PBEsol on HSE06 geometries predicts that an N vacancy (charge +1; 1.6 Å into the GaN from the interface at the Ga face (0001) of GaN; nearest its centre are Ga at 2.0 Å, Ga at 2.0 Å and Ga at 2.0 Å) in a stack of pseudomorphic Al0.25Ga0.75N on GaN(0001) (remark: atoms' shifts narrowly missed their lab check; one small model of the interface; the alloy is an ordered stand-in) has an initial-state contribution to the defect-induced Ga 2p binding-energy shift ΔE_B, averaged over 3 atoms 2.0 Å from the defect center (algebraically lower of 2 distinct shifts at that distance) of 0.91 eV, an initial-state Ga 2p BE shift due to the defect for the atom with the higher of 2 distinct values 2.0 Å from its center of 0.98 eV, a defect-induced initial-state N 1s core-level shift for one atom 3.1 Å from the defect center of 0.47 eV, an initial-state contribution to the defect-induced N 1s binding-energy shift ΔE_B, averaged over 8 atoms 3.2 Å from the defect center (algebraically lower of 2 distinct shifts at that distance) of 0.47 eV, a mean defect-induced chemical shift of the nitrogen 1s binding energy (initial state, 3 atoms, higher-valued of 2 environments at 3.2 Å from the defect centre) of 0.51 eV and a defect-induced initial-state Ga 2p core-level shift for one atom 3.2 Å from the defect center of 0.33 eV.

PBEsol on HSE06 geometries gives an O vacancy with 2 N in place of 2 O beside it (charge +5; spin moment 1 μB; 4.0 Å into the amorphous InGaZnO4 from the interface; nearest its centre are N at 1.0 Å, N at 1.0 Å and O at 2.6 Å) in a stack of amorphous SiO2 on amorphous InGaZnO4 (model 2) (remark: atoms' shifts narrowly missed their lab check; one small model of the interface; includes a wider rearrangement of the stack; an unsure alignment; atoms move off their sites; the defect has rebonded away from its first site) a defect-induced Ga 2p core-level binding energy shift (initial-state approximation, single atom at 3.3 Å from the defect centre, lower-valued of 2 groups there) of 0.48 eV, an initial-state Ga 2p BE shift due to the defect for the atom with the higher of 2 distinct values 3.3 Å from its center of 0.88 eV, a defect-induced initial-state O 1s core-level shift for one atom 3.3 Å from the defect center of 0.70 eV, a defect-induced initial-state Zn 2p core-level shift for one atom 3.6 Å from the defect center of 0.93 eV, a mean defect-induced chemical shift of the oxygen 1s binding energy (initial state, 2 atoms at 3.7 Å from the defect centre) of 1.00 eV and a defect-induced initial-state Zn 2p core-level shift for one atom 3.7 Å from the defect center of 0.97 eV.